[LDA] monoclinic BGaInSb₃ (Cc): harmonic average of the effective mass of holes over crystal directions = 0.124 m0
[HSE12s+SOC] Pd2NiIn4 (R-3m), on the lattice of Pd2NiSn4: computed energy gap = 0.00 eV
[RPA@r²SCAN] tetragonal AuPtZn (I4mm): formation energy from the elements = -0.32 eV atom⁻¹
[r²SCAN+rVV10] orthorhombic Ca₂InMg₃Zn₄ (C222): density of electronic states g(E) within roughly 0.4 eV on either side of the Fermi level = 0.484 states/eV per atom
[HISS] triclinic LaNiO₄ (P1̄), -2% [001] uniaxial strain: net magnetization = 0.17 μ_B/atom
[LDA] RhIrAl2 (Fm-3m): K0 = 242 GPa
[r2SCAN] tetragonal AgSnZr₂ (I4/mmm): ρλ perpendicular to the c-axis = 10.60 10⁻¹⁶ Ω m²
[r2SCAN] rhombohedral ordered Sn₀.₂₅Si₀.₇₅ (R3̄m), with the lattice vectors of GeSi₃ (remark: without LO-TO splitting): highest Γ-point phonon frequency = 551 1/cm
[r2SCAN] monoclinic RbS₄Sb₂Tl (C2): mean distance d_avg of the 6 nearest atoms from the Tl site = 3.299 angstrom
[HLE17] monoclinic FSeZn (C2): computed direct gap Eg,dir = 2.444 eV
[rVV10] monoclinic GaSSeTl (C2/m): volume per atom = 25.9 Å^3/atom
[PBEsol] monoclinic HLaO₃Se (P2₁/m), with the lattice vectors of LaSeO₃F: lowest q = 0 optical phonon frequency ν_opt (minus sign if imaginary) = 37.99 1/cm
[PET-MAD-S 1.6 (machine-learned potential)] orthorhombic KSe (dipotassium diselenide) (Immm): volume per atom = 37.1 Å^3/atom
[r2SCAN] trigonal ordered ZnS₀.₂₅Te₀.₇₅ (P3m1): lowest q = 0 optical phonon frequency ν_opt (minus sign if imaginary) = 35.78 1/cm, directionally averaged lattice thermal conductivity κL at room temperature = 6.272 W/m·K, phonon thermal conductivity perpendicular to the c-axis at room temperature = 6.380 W/m·K, κL,c(300 K) = 6.056 W/m·K, mean phonon thermal conductivity κph at room temperature, excluding phonon-isotope scattering = 6.422 W/m·K
[PBEsol] monoclinic CdGeK₂S₄ (C2) (remark: without LO-TO splitting): highest Γ-point phonon frequency = 379 1/cm
[AM05] orthorhombic AgSr₂ (Pnnm), external pressure of 1 GPa: volume per atom = 39.0 Å^3/atom
[HSE06] NaSbSe2 (R-3m): computed energy gap = 1.18 eV [observed: NaSbSe2 (Fm-3m): band gap = 1.3 eV (298 K, approximate)]
[MS1] trigonal ordered Sn₀.₁₂₅Ge₀.₂₅Si₀.₆₂₅ (P3m1): computed energy gap = 0.00 eV
[r2SCAN] monoclinic As₂La₆PSb₃ (C2/m): volume per atom = 32.1 Å^3/atom
[HSE06] orthorhombic Ag₂STe₂Ti (Cmc2₁) (remark: doubtful: a reported test of magnetic order or of stability may not show what is said of it): formation energy from the elements = -0.57 eV atom⁻¹
[HISS] cubic Pt₃RuSr₈ (Pm3̄m): Poisson's ratio νH in the Hill approximation = 0.333, polycrystalline P-wave velocity = 2.981 km s⁻¹, polycrystalline shear wave velocity = 1.493 km s⁻¹, θD from the mean sound velocity = 154.4 K
[PET-OMat-S (machine-learned potential)] hexagonal PbTi₂ (P6₃/mmc): formation energy from the elements = -0.03 eV atom⁻¹
[TM] orthorhombic ordered Zr₁.₅Ti₀.₅N (Amm2): density of electronic states g(E) within roughly 0.4 eV on either side of the Fermi level = 0.521 states/eV per atom, Zr₂N–Ti₂N mixing energy (Pnnm endmembers as reference) = 33.81 meV atom⁻¹
[PET-OMat-S+D3(BJ) (machine-learned potential)] Li2ZnIn2Se4S (Cm): volume per atom = 24.2 Å^3/atom